Ba12IrAu6 (space group No. 148)
functional: r²SCAN
N_5d(EF) of Ba in states/(eV·Ba atom): 0.68
N_5d(EF) of Ir in states/(eV·Ir atom): 0.064
N_5d(EF) of Au in states/(eV·Au atom): 0.019

CsCaErCl6 (space group No. 149)
functional: r2SCAN+rVV10
atomic volume: 34.9 Å³/atom